Calculated properties

When MgTiCl6 (P-3) is calculated with DFT-r2SCAN, the formation energy is -1.91 eV/atom.
We ran r2SCAN+SOC on tetragonal La2InO2 (I4/mmm) ((001) in-plane biaxial strain of -1.6%) and found that its density of states within about 0.2 eV of the Fermi level is 0.788 states/eV per atom, its energy relative to the unstrained cell is 3.703 meV/atom and its mean in-plane stress, positive in tension is -1.857 GPa.
We ran DFT-HSE06 on Sn2GeSi5 (Imm2) and found that its formation energy is 0.14 eV/atom.
We ran rVV10 on monoclinic C2H6Se6 (P2_1/c) (at a pressure of 2 GPa) and found that its volume is 16.2 Å³/atom.